{"compound": "wurtzite AlN", "space_group": "P6₃mc", "system": "substitutional beryllium on the aluminum site (BeAl), charge 0, spin 1/2, about C3v symmetry, nucleus: Al with 4 N at 1.87 to 1.90 Å, 1.89 Å from the atom with the most spin, mean of 3 alike", "method": "r2SCAN on HSE06 geometries", "remark": "the isotropic part lacks core polarization", "²⁷Al Fermi contact coupling A_iso [MHz]": -27.2, "²⁷Al anisotropic hyperfine constant b (A∥ = a + 2b) [MHz]": 0.77}
{"compound": "monoclinic ZrO₂", "system": "aluminum–aluminum complex (AlZr–AlZr), charge -1, spin 1/2, about C1 symmetry, nucleus: Al with 6 O at 1.88 to 2.01 Å, part of the defect, 1.92 Å from the atom with the most spin", "method": "PBEsol on HSE06 geometries", "remark": "this charge is never the stable one; the isotropic part lacks core polarization", "²⁷Al Fermi contact coupling A_iso [MHz]": -19.0, "²⁷Al anisotropic hyperfine constant b (A∥ = a + 2b) [MHz]": 0.82}
{"compound": "α-Al2O3", "space_group": "R-3c", "system": "Ta on Al's site, charge +1, spin 1/2, about C1 symmetry, nucleus: Al with 6 O at 1.84 to 1.99 Å, 3.54 Å from the atom with the most spin", "method": "hybrid DFT (HSE06)", "remark": "the isotropic part lacks core polarization", "²⁷Al Fermi contact coupling A_iso [MHz]": 23.9, "²⁷Al anisotropic hyperfine constant b (A∥ = a + 2b) [MHz]": 1.65}
{"compound": "monoclinic HfO2", "space_group": "P21/c", "system": "Al on Hf's site next to interstitial Cu, charge +1, spin 1/2, about C1 symmetry, nucleus: Al with 5 O at 1.79 to 2.13 Å and 1 Cu at 2.49 Å, part of the defect, 2.49 Å from the atom with the most spin", "method": "hybrid DFT (HSE06)", "remark": "the isotropic part lacks core polarization", "²⁷Al Fermi contact coupling A_iso [MHz]": -5.64, "²⁷Al anisotropic hyperfine constant b (A∥ = a + 2b) [MHz]": 0.75}